Computed values

- PbPSe3, atomically thin sheet: GGA-PBEsol enthalpy of formation -0.27 eV per atom
- Sn2HfBa3O9 [P4/mmm]: GGA-PBE (remark: doubtful: it includes the strain energy of another functional's geometry) enthalpy of formation -2.52 eV per atom
- Nb3AsP2 [Cm], Cm order with 50% unlike pairs: TPSS (remark: doubtful: it includes the strain energy of another functional's geometry) enthalpy of formation -0.93 eV per atom
- ordered SnZr0.5Ti0.5O3 [Pmm2]: GGA-PBEsol enthalpy of formation -2.45 eV per atom
- ordered Mg0.5Zn0.5O [P-4m2]: LDA (remark: doubtful: it includes the strain energy of another functional's geometry) enthalpy of formation -2.28 eV per atom
- GeHf5N8 [I-4]: r²SCAN enthalpy of formation -1.40 eV per atom
- Ge5HfN8 [I-4]: PET-MAD-S 1.6 (machine-learned potential) enthalpy of formation -0.35 eV per atom
- PbRh6Ge [P-6m2]: GGA-PBE enthalpy of formation -0.04 eV per atom